{"formula": "ordered Sn0.25Ge0.75Se", "sg": "Pm, No. 6", "case": "under biaxial strain of +1.5% in the (001) plane", "xc": "GLLB-SC", "harmonic mean of the directional hole effective masses [m_e]": 0.527}
{"formula": "Ba2S3", "sg": "I41md", "xc": "GLLB-SC", "harmonic mean of the directional hole effective masses [m_e]": 1.316}
{"formula": "SnBiSbTe4", "case": "two-dimensional structure, uniaxial strain of +1% in the sheet plane, transverse to the shortest primitive vector", "xc": "GGA-PBEsol", "harmonic mean of the directional hole effective masses [m_e]": 0.715}
{"formula": "layered perovskite Li2La2Ti3O10", "case": "under biaxial strain of -0.75% in the (110) plane", "xc": "GGA-PBEsol", "harmonic mean of the directional hole effective masses [m_e]": 1.427, "E(ε) − E(0) [meV per atom]": 1.156, "average in-plane stress (tensile positive) [GPa]": -1.847}
{"formula": "ordered AgGa0.5Al0.5S2", "sg": "I-4, No. 82", "xc": "GGA-PBE", "harmonic mean of the directional hole effective masses [m_e]": 0.560}
{"formula": "Sc3Al2InN6", "sg": "Pmm2, No. 25", "xc": "r²SCAN", "harmonic mean of the directional hole effective masses [m_e]": 0.466}
{"formula": "K5CuSb2", "sg": "R-3m, No. 166", "case": "under biaxial strain of +2.4% in the (0001) plane", "xc": "r2SCAN+D3(BJ)-ATM", "remark": "doubtful", "harmonic mean of the directional hole effective masses [m_e]": 1.123}
{"formula": "ScTeCl", "case": "sheet, +2% uniaxial strain along a shortest lattice vector, other dimensions held", "xc": "LDA", "harmonic mean of the directional hole effective masses [m_e]": 1.548}
{"formula": "Ga4Al2P5Sb", "sg": "Cm, No. 8", "case": "(010) biaxial strain, ε_∥ = +1.6%, ε_⊥ = 0", "xc": "vdW-DF-C09", "harmonic mean of the directional hole effective masses [m_e]": 0.190}
{"formula": "Mg6ZnO7", "sg": "R-3m", "xc": "GGA-PBE", "harmonic mean of the directional hole effective masses [m_e]": 1.727}
{"formula": "SrTiO3", "sg": "P4mm", "case": "+1.6% biaxial strain in the (001) plane, other dimensions held", "xc": "GGA-PBE", "remark": "doubtful", "harmonic mean of the directional hole effective masses [m_e]": 1.142}
{"formula": "ordered W0.5Mo0.5SSe", "sg": "Cm, No. 8", "case": "under biaxial strain of -0.75% in the (100) plane", "xc": "GFN1-xTB (tight binding)", "remark": "doubtful: it relaxed to a cell whose proportions differ from the given one's by over 8%", "harmonic mean of the directional hole effective masses [m_e]": 0.928, "E(ε) − E(0) [meV per atom]": 1.226, "average in-plane stress (tensile positive) [GPa]": -1.487}